First-principles data

With r2SCAN+rVV10 and r2SCAN, we obtain for Cs4Au6S5 (P31m, trigonal) a largest squared electromechanical coupling factor for thickness-shear vibration of 0.2 %, a maximum e_31,f of a clamped film of 0.06 C/m2 and a largest energy harvesting figure of merit e_31,f²/ε of 0.06 GPa. Calculations on Y2B3C2 (Cmmm, orthorhombic) with r²SCAN yield an average vibrational frequency of the yttrium atoms of 176 cm^-1, an average vibrational frequency of the boron atoms of 577 cm^-1 and an average vibrational frequency of the carbon atoms of 639 cm^-1. With r²SCAN, we obtain for AgSc(SO4)2 (C2/m, monoclinic) an ε_s of 9.8. Calculations on Sr3GdRhO6 (R-3c) (at 600 K) with r²SCAN yield a κ_ph ∥ a of 2.1 W/m-K, a phonon thermal conductivity along b of 2.1 W/m-K and a κ_ph ∥ c of 3.5 W/m-K. With r2SCAN+rVV10, we obtain for Ba4SnTe5 (I4, tetragonal) a formation energy relative to the convex hull of 34 meV atom⁻¹, an E_coh of 4.20 eV atom⁻¹, a calculated density of 5.23 g/cm3 and a formation enthalpy with spin-orbit coupling of -1.706 eV atom⁻¹. Calculations on AgCdInS3 (Cm) with r2SCAN+rVV10 yield an average vibrational frequency of the silver atoms of 68 cm^-1, an average vibrational frequency of the cadmium atoms of 97 cm^-1, an average vibrational frequency of the indium atoms of 123 cm^-1 and an average vibrational frequency of the sulfur atoms of 251 cm^-1. With r2SCAN+SOC, we obtain for conduction electrons in BaSn2S5 (Pccn, orthorhombic) a thermopower at 900 K for a doping level of 1e+18 cm⁻³ of -663 μV/K, a thermopower at 900 K for a doping level of 1e+19 cm⁻³ of -466 μV/K, a thermopower at 900 K for a doping level of 1e+20 cm⁻³ of -279 μV/K and a thermopower at 900 K for a doping level of 1e+21 cm⁻³ of -128 μV/K. With r2SCAN+SOC, we obtain for free holes in LiBaB3S6 (Cc, monoclinic) a (PF/τ)_max (300 K) of 8.9 ×10¹⁰ W/(m K² s), a (PF/τ)_max (600 K) of 11 ×10¹⁰ W/(m K² s) and a (PF/τ)_max (900 K) of 11 ×10¹⁰ W/(m K² s). Calculations on Ag3BiF7 (Cm) with HSE yield a high-frequency relative permittivity of 5.37, a refractive index (RI) of 2.32, an optical birefringence of 1.490, a reflectivity below the band gap of 0.158 and an electronic part of the polarisability (α_el) of 24.4 Å³ per formula unit. Calculations on Ca5Ga6O14 (Cmc21, orthorhombic) with r²SCAN yield a root-mean-square displacement of calcium atoms along a at 298 K of 0.102 Å, a r.m.s. amplitude of vibration of calcium parallel to the b axis at 298 K of 0.093 Å, a 298 K rms displacement ⟨u_c²⟩^(1/2) of calcium atoms of 0.087 Å, a root-mean-square displacement of gallium atoms along a at 298 K of 0.077 Å, a r.m.s. amplitude of vibration of gallium parallel to the b axis at 298 K of 0.075 Å and a 298 K rms displacement ⟨u_c²⟩^(1/2) of gallium atoms of 0.072 Å. With r2SCAN+SOC, we obtain for conduction electrons in wurtzite GaSb (P63mc, hexagonal) (remark: The undoped crystal's own electrons and holes change the coefficient by 10 μV/K or more up to 10¹⁸ per cm³ at 600 K and up to 10¹⁹ at 900 K, and the second set's often at heavier doping and lower temperature too. Those values hang on the gap, and on giving electrons and holes the same relaxation time. r2SCAN usually makes a gap too narrow. HSE06 gives these bands a gap of 0.50 eV) a largest ratio of power factor to scattering time at 300 K with a thermopower of at least 100 μV/K in magnitude of 3.1 ×10¹⁰ W/(m K² s) and a largest ratio of power factor to scattering time at 600 K with a thermopower of at least 100 μV/K in magnitude of 67 ×10¹⁰ W/(m K² s). With r2SCAN+U, we obtain for MnGa2TeO8 (Cmmm, orthorhombic) a vibrational contribution to the free energy at 50 K of 77 meV atom⁻¹, a vibrational contribution to the free energy at 100 K of 77 meV atom⁻¹, a vibrational contribution to the free energy at 200 K of 70 meV atom⁻¹, a vibrational contribution to the free energy at 298 K of 58 meV atom⁻¹, a vibrational contribution to the free energy at 600 K of -15 meV atom⁻¹ and a vibrational contribution to the free energy at 1000 K of -165 meV atom⁻¹.